r2SCAN predicts that InClF2 (space group P42/mnm) has an electron occupation of the 2p subshell per fluorine atom of 5.6 and a normalized first moment of the occupied F 2p projected density of states about the VBM of -2.86 eV.